Computed values

Q: What does r²SCAN give for Al on the Co site at the coincidence interface between CoAl(110) and Si-terminated 3C-SiC(111) (antisite on the Co sublattice at 1.2 Å from the interfacial plane, 0.90 nm² per antisite, 8:11 supercell matching, rotation 12.4°, in-plane strain in SiC of 3.1% and -3.3%) (remark: not checked against measurements; an idealized interface, with no sites tried inside the SiC; the host has moments that may be an artifact; may not be fully relaxed; the interface was relaxed in a higher electronic state)?
A: The E_seg relative to a substitutional site in bulk CoAl (negative if bound) is -0.63 eV.